DFT results

ordered K₀.₇Na₀.₃Cl in R3̄m, No. 166
functional: DFT (r2SCAN)
net spin moment: 0.00 μB per atom

NaCaP in Pnma
functional: DFT-PBEsol
net spin moment: 0.00 μB per atom

Y₂BeGe₂ in P4/mbm, No. 127
functional: DFT (r2SCAN)
net spin moment: 0.00 μB per atom

NaBa₂TcH₆ in Fm3̄m, No. 225
functional: DFT-PBEsol
net spin moment: 0.00 μB per atom

K₂BrClF₂ in C2/m, No. 12
functional: r2SCAN+rVV10
net spin moment: 0.00 μB per atom

RbH in P6₃/mmc, No. 194
functional: hybrid DFT (HSE06)
net spin moment: 0.00 μB per atom

KSn2As2 in P63/mmc
functional: r2SCAN+rVV10
net spin moment: 0.00 μB per atom

PbBi2O3(TeO3) in Cmc21
functional: DFT (r2SCAN)
net spin moment: 0.00 μB per atom

Rb4BeP2 in R-3m
functional: r2SCAN+rVV10
net spin moment: 0.00 μB per atom

Ta₂Se in P4/nmm, No. 129
functional: vdW-DF3-opt2
net spin moment: 0.00 μB per atom

W₂Te₃O₁₅ in R3̄c, No. 167
functional: DFT (r2SCAN)
net spin moment: 0.00 μB per atom

K₂Ta₂WO₉ in P3m1, No. 156
functional: DFT (r2SCAN)
net spin moment: 0.00 μB per atom

AgSbSe2 in R-3m
functional: hybrid DFT (HSE06)
net spin moment: 0.00 μB per atom

Li₃TlCl₂ in P3̄m1, No. 164
functional: r2SCAN+rVV10
net spin moment: 0.00 μB per atom

ZrSCl in P3m1, No. 156
functional: r2SCAN+rVV10
net spin moment: 0.00 μB per atom

LiMg₂In₂ in R3̄m, No. 166
functional: r2SCAN+rVV10
net spin moment: 0.00 μB per atom